We ran DFT-r2SCAN on La2RhGe3 (space group Fmmm) and found that its permittivity at 633 nm (ε1) is 6.4 and its permittivity at 633 nm (ε2) is 19.

We ran r2SCAN+rVV10 on La₄Bi₃N₂ (space group C2/m, monoclinic) and found that its electrons per atom (filled shells, La 5d) is 1.8, its band centre from the Fermi level (filled shells, La 5d) is -2.28 eV, its electrons per atom (filled shells, La 4f) is 0.2, its band centre from the Fermi level (filled shells, La 4f) is -1.49 eV, its electrons per atom (filled shells, Bi 6s) is 1.7 and its band centre from the Fermi level (filled shells, Bi 6s) is -10.06 eV.

When Zr₂Ti₂In (space group I4/mmm, tetragonal) is calculated with DFT-r2SCAN, the interband ε2 (0.5 eV) is 43, the interband ε2 (0.75 eV) is 32, the interband ε2 (1 eV) is 39, the interband ε2 (1.25 eV) is 41, the interband ε2 (1.5 eV) is 33 and the interband ε2 (2 eV) is 21.

We ran r2SCAN+U on Fr₅Ce₂F₁₂ (space group C2/m, monoclinic) and found that its site moments (Ce) is 0.49 μB.